Calculated properties

Q: What does r²SCAN give for SrMgAu2Sn (space group I-4m2)?
A: The ΔEf is -0.66 eV/atom.

Task: estimate the r2SCAN+rVV10 result for C13H9Cl2NO3S (space group P-1).
Answer: ΔEf -0.20 eV/atom

Task: estimate the r²SCAN result for ZnSnP2O7 (space group P-1).
Answer: ΔEf -2.08 eV/atom

Q: What does r²SCAN give for La2Rh4Zn3 (space group Cmce)?
A: The ΔEf is -0.64 eV/atom.

Task: estimate the r2SCAN+rVV10 result for TlBaBiBr6 (space group P-31c).
Answer: ΔEf -1.37 eV/atom

Task: estimate the r²SCAN result for Y3RhGa3Si2 (space group P-62m).
Answer: ΔEf -0.85 eV/atom

Task: estimate the r²SCAN result for Y2PdPt (space group P21/m).
Answer: ΔEf -1.14 eV/atom

Q: What does r²SCAN give for SrMo6Se8 (space group R-3)?
A: The ΔEf is -0.85 eV/atom.

Task: estimate the r²SCAN result for SrGa3Al (space group I4mm).
Answer: ΔEf -0.43 eV/atom

Task: estimate the r2SCAN+U result for Na2HgMnCl6 (space group P21/c).
Answer: ΔEf -1.53 eV/atom

Q: What does r2SCAN+rVV10 give for C16H13IN2O (space group P-1)?
A: The ΔEf is -0.03 eV/atom.

Q: What does r²SCAN give for Ag4Al7 (space group C2/m)?
A: The ΔEf is -0.01 eV/atom.

Task: estimate the r²SCAN result for Zr2Zn2Sn (space group Cmmm).
Answer: ΔEf -0.43 eV/atom

Task: estimate the r²SCAN result for Nb12Ga3Si (space group Pmmm).
Answer: ΔEf -0.28 eV/atom

Task: estimate the r²SCAN result for HfTi5 (space group Immm).
Answer: ΔEf 0.00 eV/atom

Q: What does r²SCAN give for Zr6Au5In (space group Immm)?
A: The ΔEf is -0.51 eV/atom.

Q: What does r²SCAN give for Sr5Zr3F22 (space group P21212)?
A: The ΔEf is -4.19 eV/atom.

Q: What does r²SCAN give for ScTi3Rh12 (space group P4/mmm)?
A: The ΔEf is -0.66 eV/atom.

Q: What does r²SCAN give for Pd13Al2 (space group P-1)?
A: The ΔEf is -0.35 eV/atom.

Q: What does r2SCAN+rVV10 give for Rb3MgNp3S8 (space group C2/m)?
A: The ΔEf is -1.79 eV/atom.

Q: What does r2SCAN+rVV10 give for C24H20CuN14O6 (space group P-1)?
A: The ΔEf is -0.02 eV/atom.

Task: estimate the r2SCAN+rVV10 result for PdSb3 (space group Im-3).
Answer: ΔEf -0.23 eV/atom

Task: estimate the r2SCAN+rVV10 result for Rb2Cu2HfSe4 (space group C2/m).
Answer: ΔEf -1.14 eV/atom

Q: What does r2SCAN+rVV10 give for CuSBr (space group P-3m1)?
A: The ΔEf is -0.31 eV/atom.

Q: What does r²SCAN give for Nb3Mn8Rh (space group P3m1)?
A: The ΔEf is -0.07 eV/atom.

Task: estimate the r²SCAN result for MgNbTeO6 (space group P-31c).
Answer: ΔEf -2.05 eV/atom

Q: What does r2SCAN+rVV10 give for ordered NbSe0.5S1.5 (space group P3m1)?
A: The ΔEf is -1.17 eV/atom.

Q: What does r²SCAN give for Cu5Sn (space group F-43m)?
A: The ΔEf is 0.09 eV/atom.

Task: estimate the r²SCAN result for BaMg2InSi (space group I4mm).
Answer: ΔEf -0.40 eV/atom

Q: What does r²SCAN give for Li3ZnGa (space group P21/m)?
A: The ΔEf is -0.27 eV/atom.

Q: What does r2SCAN+rVV10 give for Na2PrHoSe4 (space group P2/m)?
A: The ΔEf is -1.96 eV/atom.

Task: estimate the r²SCAN result for La5Ag4Ga (space group P4/mmm).
Answer: ΔEf -0.34 eV/atom